Compound & Theory & Nearest Ru neighbor distance in the transition-state geometry of the most favorable hop [Å] & Δz from the clean surface's topmost atom, at the saddle point of the hop with the lowest activation energy [Å] & QTAIM (Bader) charge at the saddle point of the lowest-barrier hop [e] & Magnitude of the adatom's Hirshfeld magnetic moment (spin only) at the easiest hop's transition state [μ_B] \\
\hline
single Ir adatom on the Ru(10$\bar{1}$0) surface & PBEsol & 2.33 & 1.46 & -0.34 & 0.00 \\